Calculated properties

polar Pca2₁ phase of Hf₀.₅Zr₀.₅O₂ with 6.25 cat.% Y and Cl on 3.12% of anion sites, fully relaxed, single Hf₁₅Zr₁₅Y₂O₆₂Cl₂ SQS by DFT (r2SCAN) (remark: not checked against measurements) -> mean electronic dielectric constant 4.86
tetragonal (P42/nmc) phase of Hf₀.₇₅Zr₀.₂₅O₂ doped with Mg on 6.25% of cation sites, with 3.12% of the O sites vacant for charge compensation, fully relaxed, single Hf₂₃Zr₇Mg₂O₆₂ SQS by DFT (LDA) (remark: not checked against measurements; the tetragonal cell is distorted, and is tetragonal only on average) -> mean electronic dielectric constant 5.10
polar orthorhombic (Pca21) ZrO2 with Ba on 6.25% of the cation sites and Nb on 12.5% of the cation sites, stress-free, one quasi-random Zr26Nb4Ba2O64 cell by DFT (LDA) (remark: not checked against measurements) -> mean electronic dielectric constant 5.73
polar orthorhombic (Pca21) ZrO₂ with Y on 6.25% of the cation sites and W on 3.12% of the cation sites, fully relaxed, single Zr₂₉Y₂WO₆₄ SQS by r²SCAN+rVV10 (remark: not checked against measurements) -> mean electronic dielectric constant 5.06
monoclinic (P21/c) Hf0.5Zr0.5O2 with La on 6.25% of the cation sites, Y on 6.25% of the cation sites and compensating vacancies on 3.12% of the O sites, stress-free, one quasi-random Hf14Zr14La2Y2O62 cell by DFT (r2SCAN) (remark: not checked against measurements) -> mean electronic dielectric constant 4.61
monoclinic (P21/c) HfO2 with La on 6.25% of the cation sites and H on 3.12% of the anion sites, stress-free, one quasi-random Hf30La2O62H2 cell by r²SCAN+rVV10 (remark: not checked against measurements) -> mean electronic dielectric constant 4.61
monoclinic (P21/c) Hf0.5Zr0.5O2 with Pr on 6.25% of the cation sites and compensating vacancies on 1.56% of the O sites, stress-free, one quasi-random Hf15Zr15Pr2O63 cell by DFT (r2SCAN) (remark: not checked against measurements) -> mean electronic dielectric constant 4.65
nitrogen- and hydrogen-codoped monoclinic HfO₂, space group P21/c, with N on 3.12% and H on 3.12% of anion sites, no external stress, supercell composition Hf₃₂O₆₀N₂H₂ by hybrid DFT (HSE06) (remark: not checked against measurements) -> mean electronic dielectric constant 4.36